{"compound": "Mo(CO)6 on chlorinated monoclinic HfO2(-111) with 2.3 terminal and 6.9 bridging Cl per nm²", "system": "adsorbed without dissociation, 0.76/nm²", "method": "RPBE-D3//r2SCAN+rVV10", "remark": "not checked against measurements", "adsorption energy (negative if bound) [eV]": -0.45}